{"formula": "seligmannite CuPbAsS3", "case": "V_As^{0} defect (site 2 of 2), 24 atoms per supercell", "xc": "B3LYP", "remark": "doubtful: the moment doesn't fit the electron count, so bands are partly filled on this k-mesh", "calculated largest gap near EF [eV]": 1.252, "calculated energy gap between occupied and unoccupied states [eV]": 0.000, "net spin magnetic moment per cell [μ_B]": 2, "largest atomic spin magnetic moment [μ_B]": 0.416, "experimental value": "undoped CuPbAsS3 (Pmn21): band gap 1.33 eV (295 K)"}